DFT results

a-SiO2 with 4.1 F/nm², bis(cyclopentadienyl)ruthenium adsorbed, 1.45 nm² cell by transition-state theory on optB88-vdW//r2SCAN+rVV10 (remark: not checked against measurements; one patch of a glass that a learned potential made; the slab has a lower form) => Arrhenius activation energy of molecular desorption (250 °C) 0.69 eV, log10 of the rate constant of molecular desorption in s⁻¹ (150 °C) 7.8, log10 of the rate constant of molecular desorption in s⁻¹ (250 °C) 9.4, log10 of the rate constant of molecular desorption in s⁻¹ (350 °C) 10.5, log10 of the rate constant of molecular desorption in s⁻¹ (450 °C) 11.2
bare (100) face of TiN, reaction [C6H6N]* + AlHMe2 → Me* + [C6H6N]AlHMe* (AlHMe2 = hydridodimethylaluminium) at a full inhibitor layer of aniline (bound by aniline → C6H6N* + ½ H2; 4.5 per nm²), less one molecule per cell,, 1.78 nm² cell by optB88-vdW//r2SCAN+rVV10 (remark: not checked against measurements) => reaction energy (from the separated reactants to the separated products) 1.37 eV
aminated (001) surface of monoclinic HfO2 with bridging NH2 and OH densities of 3.8 and 3.8 nm⁻², respectively, reaction [C4H9S]* + HfCl4 → Cl* + [C4H9S]HfCl3 at a full inhibitor layer of butanethiol (bound by BuSH + NH2* → C4H9S* + NH3; 3.8 per nm²), 1.06 nm² cell by HSE06-D3(BJ)//r2SCAN+rVV10 (remark: not checked against measurements; in the adsorbed product the ligand only bridges to the surface; the slab has a lower form) => reaction energy (from the separated reactants to the adsorbed products) 0.06 eV
bare copper(110), HfCl4 adsorbed on a full inhibitor layer of aniline (bound by aniline → C6H6N* + ½ H2; 3.7 per nm²), 1.08 nm² cell by transition-state theory on optB88-vdW//r2SCAN+rVV10 (remark: not checked against measurements; with estimated vibrations) => Arrhenius activation energy of molecular desorption (250 °C) 0.61 eV, log10 of the rate constant of molecular desorption in s⁻¹ (150 °C) 10.1, log10 of the rate constant of molecular desorption in s⁻¹ (250 °C) 11.5, log10 of the rate constant of molecular desorption in s⁻¹ (350 °C) 12.4
bare Ru(0001), reaction Ru(EtCp)2 → C14H17Ru* + H* (by C-H scission; Ru(EtCp)2 = bis(ethylcyclopentadienyl)ruthenium) at a full inhibitor layer of 1-hexene (bound by BuCHCH2 → C6H11* + ½ H2; 4.4 per nm²), less one molecule per cell,, 1.57 nm² cell by r2SCAN+rVV10 (remark: not checked against measurements; an unconfirmed saddle) => transition-state energy (relative to the separated reactants) -0.21 eV, activation barrier (from the adsorbed state) 0.79 eV, shift of the transition-state energy by the inhibitor (inhibited less uninhibited surface, each at its best site) 2.08 eV
a-Si3N4 with an areal density of 4.3 per nm² for NH2 and 4.3 per nm² for NH, reaction C4H7O2* + H2O → nPrCOOH + OH* at a full inhibitor layer of butanoic acid (bound by nPrCOOH + NH2* → C4H7O2* + NH3; 4.3 per nm²), 1.16 nm² cell, gas at 10 Pa by transition-state theory on rev-vdW-DF2//r2SCAN+rVV10 (remark: r2SCAN+rVV10 missed its lab check on layers' densities and losses; a higher saddle may lie on the way; a lower path may exist; an unconfirmed saddle; its edge-sharing tetrahedra may be unusually reactive; one patch of a glass that a learned potential made; the loss may only thin the layer; the slab has a lower form; with estimated vibrations) => log10 of the net rate per site in s⁻¹, ignoring competing reactions (150 °C) -1.4, log10 of the net rate per site in s⁻¹, ignoring competing reactions (250 °C) -0.5, log10 of the net rate per site in s⁻¹, ignoring competing reactions (350 °C) 0.1, log10 of the net rate per site in s⁻¹, ignoring competing reactions (450 °C) 0.6
bare tungsten(110), reaction SiH3(NSi2H6) → SiH3* + NSi2H6* at a full inhibitor layer of butanethiol (bound by BuSH → C4H9S* + ½ H2; 6.1 per nm²), less one molecule per cell,, 1.48 nm² cell, gas at 10 Pa by transition-state theory on rev-vdW-DF2//r2SCAN+rVV10 (remark: not checked against measurements; from a constrained structure, not a true saddle; its electronic state is in doubt; other bonds change too; the inhibitors move aside, over an unknown barrier; the reference layer relaxed to a lower form; the top may be a constrained point on the way into the layer; with estimated vibrations) => log10 of the net rate per site in s⁻¹, ignoring competing reactions (150 °C) -7.4, log10 of the net rate per site in s⁻¹, ignoring competing reactions (250 °C) -6.0, log10 of the net rate per site in s⁻¹, ignoring competing reactions (350 °C) -5.0
amorphous Al2O3 with 7.2 OH per 100 Å² of surface, WOCl4 adsorbed on a full inhibitor layer of (dimethylamino)trimethylsilane (bound by SiMe3(NMe2) + H* → SiC3H9* + C2H7N; 2.7 per nm²), 1.11 nm² cell by transition-state theory on r2SCAN+rVV10 (remark: not checked against measurements; one patch of a glass that a learned potential made; the slab has a lower form; with estimated vibrations) => Arrhenius activation energy of molecular desorption (400 °C) 0.56 eV, log10 of the prefactor of molecular desorption in s⁻¹ (400 °C) 16.7, log10 of the rate constant of molecular desorption in s⁻¹ (250 °C) 11.3, log10 of the rate constant of molecular desorption in s⁻¹ (400 °C) 12.6